rVV10 run on lead tin chloride (Pb₂SnCl₆) in R3̄m finished: formation energy from the elements = -1.28 eV per atom
PET-OMat-S (machine-learned potential) run on iron iridium germanide (FeIr₄Ge₃) in P4/mmm finished: formation energy from the elements = 0.01 eV per atom
LAK run on titanium indium carbide (Ti₂InC) in R3m (remark: doubtful: it includes the strain energy of another functional's geometry) finished: formation energy from the elements = -0.69 eV per atom
HSE06 run on Fe-Ir-Rh compound FeIr₂Rh₂ in Cm (remark: not the ground state) finished: formation energy from the elements = -0.16 eV per atom
r²SCAN run on Lu₄Te₅S in Pm finished: formation energy from the elements = -1.65 eV per atom
BEEF-vdW run on sodium calcium zinc fluoride (Na₂CaZnF₆) in Fm3̄m finished: formation energy from the elements = -2.97 eV per atom
r²SCAN+SOC run on Ca2PdZn2 in Immm finished: formation energy from the elements = -0.48 eV per atom
r²SCAN+D3(BJ)-ATM run on SnHfO4 in Pmmm finished: formation energy from the elements = -2.85 eV per atom
PBEsol run on ZrSi₂C₃ in Imm2 finished: formation energy from the elements = -0.05 eV per atom
mBEEF run on zinc mercury oxide (Zn₂HgO₃) in R3̄m (remark: doubtful: it includes the strain energy of another functional's geometry) finished: formation energy from the elements = -1.08 eV per atom
PET-OMat-S (machine-learned potential) run on KBeSb in P63/mmc finished: formation energy from the elements = -0.23 eV per atom
PBEsol run on barium titanium phosphide (BaTiP₂) in R3̄m finished: formation energy from the elements = -0.98 eV per atom